DFT results

Calculations on VPt5Ni6 (Immm) with DFT-r2SCAN yield a lowest optical phonon at the zone centre (negative if imaginary) of 90.20 cm⁻¹.